Simulation summary

## Mg9Ni6Ga4O21 (space group Cm)
HSE06 results
V/N: 9.6 Å3/atom

## CuNb$_7$S$_{16}$ (space group P2/c)
optB88-vdW results
formation enthalpy: -1.00 eV atom⁻¹

## PdTi$_{35}$N$_{36}$ (space group P4/mmm)
r2SCAN results
V/N: 9.5 Å3/atom

## CsXe$_{34}$I (space group P$\bar{6}$m2), (21$\bar{3}$1) facet
r2SCAN+rVV10 results
γ$_{surf}$: 0.08 J m⁻²

## Pt$_6$B (space group C2/c)
r2SCAN results
bulk elastic modulus: 248 GPa

## SrThNi$_4$Ge$_2$As$_2$ (space group P4/mmm)
r2SCAN results
formation enthalpy: -0.73 eV atom⁻¹

## Cs2NaGaF6 (space group Fm-3m), (111) surface, another cut
r2SCAN results
remark: perhaps lowered by a distortion
γ$_{surf}$: 0.79 J m⁻²

## Ti$_6$Ru$_6$OsAl (space group R$\bar{3}$m), (10$\bar{1}$0) facet
r2SCAN results
γ$_{surf}$: 3.05 J m⁻²